Computed values

[DFT (PBEsol)] Al3In2As5 (space group #44) (remark: doubtful): mean electronic relative permittivity = 11.26, mean lattice thermal conductivity at 300 K = 15.64 W/(m K), mean lattice thermal conductivity at 300 K with a single isotope of each element = 15.66 W/(m K), long-wavelength refractive index (mean over directions) = 3.355
[SOGGA11] PdV2SrS8 (space group #147) (remark: doubtful): mean electronic relative permittivity = 15.41, long-wavelength refractive index (mean over directions) = 3.926
[DFT (PBEsol)] MgZnHgO3 (space group P2/m), +2% uniaxial strain along [001], other dimensions held (remark: doubtful): mean electronic relative permittivity = 6.478, long-wavelength refractive index (mean over directions) = 2.545
[r²SCAN+D3(BJ)-ATM] ThCa2S4 (space group #65): mean electronic relative permittivity = 4.567, long-wavelength refractive index (mean over directions) = 2.137
[r2SCAN meta-GGA] Hf2NaN3 (space group #164): mean electronic relative permittivity = 6.777, long-wavelength refractive index (mean over directions) = 2.603, birefringence (extraordinary less ordinary index) = -0.687
[N12] NaPS2 (space group C2/c), on the lattice of NaAsS2 (remark: doubtful): mean electronic relative permittivity = 6.655, long-wavelength refractive index (mean over directions) = 2.580
[r2SCAN meta-GGA] Ag2B2SSe3 (space group #5): mean electronic relative permittivity = 7.920, long-wavelength refractive index (mean over directions) = 2.814
[SG4] In2B3N5 (space group #119), pressure: 2 GPa (remark: doubtful): mean electronic relative permittivity = 8.647, long-wavelength refractive index (mean over directions) = 2.941
[DFT (PBEsol)] SnCdK2S4 (space group #82): mean electronic relative permittivity = 4.696, long-wavelength refractive index (mean over directions) = 2.167, birefringence (extraordinary less ordinary index) = -0.091
[r²SCAN+D3(BJ)] rubidium aluminate (RbAlO2) (space group #122): mean electronic relative permittivity = 2.718, long-wavelength refractive index (mean over directions) = 1.649, birefringence (extraordinary less ordinary index) = -0.008
[r²SCAN+D3(BJ)] GaInCu2Te4 (space group #82) (remark: doubtful): mean electronic relative permittivity = 9.052, long-wavelength refractive index (mean over directions) = 3.009
[DFT (PBEsol)] Ge2SO3 (space group #4): mean electronic relative permittivity = 3.685, long-wavelength refractive index (mean over directions) = 1.920